Ho$_4$B$_2$O$_9$ (C2) by PBE (remark: 4f moments left out) => magnetic moment per atom 0.0 μB/atom
GdCuZn (Pnma) by PBE => magnetic moment per atom 0.0 μB/atom
Ba$_2$HfTaO$_6$ (Fm$\bar{3}$m) by r2SCAN => magnetic moment per atom 0.0 μB/atom
Eu$_2$AlS$_3$Br (P2$_1$) by r2SCAN+rVV10 => magnetic moment per atom 2.0 μB/atom
CaZnOS (calcium zinc oxysulfide) (P3m1) by r2SCAN => magnetic moment per atom 0.0 μB/atom
Zr$_5$S$_9$Cl$_2$ (C2/m) by r2SCAN+rVV10 => magnetic moment per atom 0.0 μB/atom
Na$_2$CdS$_2$ (P$\bar{1}$) by r2SCAN => magnetic moment per atom 0.0 μB/atom
FeAsO$_4$ (ferric arsenate) (P$\bar{4}$2$_1$m) by r2SCAN+U => magnetic moment per atom 0.0 μB/atom
Hf$_4$NiIr$_3$ (Amm2) by r2SCAN => magnetic moment per atom 0.0 μB/atom
Li$_2$RuNbO$_6$ (R3) by r2SCAN => magnetic moment per atom 0.0 μB/atom
Cr$_3$TeBr$_7$ (P3m1) by r2SCAN+U (remark: the magnetic order is undecided) => magnetic moment per atom 0.0 μB/atom
Sm$_2$CuIn$_3$ (Pmm2) by r2SCAN (remark: 4f moments left out) => magnetic moment per atom 0.0 μB/atom
LaYNiO$_4$ (Cmc2$_1$) by r2SCAN+U => magnetic moment per atom 0.0 μB/atom
K$_3$Mo$_2$Cl$_9$ (potassium nonachlorodimolybdate(III)) (P6$_3$/m) by r2SCAN+rVV10 => magnetic moment per atom 0.0 μB/atom
Y$_3$Pd$_2$Si (Pnma) by r2SCAN => magnetic moment per atom 0.0 μB/atom
Li3MoBr6 (R32) by r2SCAN+D4 => magnetic moment per atom 0.0 μB/atom